Computed values

Cu3NS4 (I-42m), lattice fixed to that of Cu3BS4 by r2SCAN → density of states within about 0.2 eV of the Fermi energy 0.307 states/eV per atom